First-principles data

harmonic transition-state theory on RPBE//rev-vdW-DF2 predicts that dissociation of adsorbed CHCHCHC into CHCHCC* and H* on Si-terminated CoSi2(111) has a log10(k_f/s⁻¹) at 200 °C of -1.9, a log10(k_f/s⁻¹) at 300 °C of 0.8, a log10(k_f/s⁻¹) at 400 °C of 2.7 and a log₁₀(k_−1/s⁻¹), reverse step, per site with θ = 1 for each reacting adsorbate, T = 300 °C of 5.2.

ωB97M-V/SMD//B3LYP-D4 gives the Si–N bond-breaking reaction between HF and SiF3-N(SiH3)2 (silicon nitride in the cluster approximation) under aqueous conditions (3 further explicit waters, etchant at 1 mol/L, associative path) (remark: this method missed its lab check; the change with temperature is unreliable; ωB97M-V's Si-N barriers are far below those from measured etch rates) a Gibbs energy of activation at 80 °C taken as the largest increase from the reactants or any preceding minimum of 44.4 kJ mol⁻¹ and a log10 of the Eyring rate constant per bond (s⁻¹) at 80 °C and 1 M etchant of 6.3.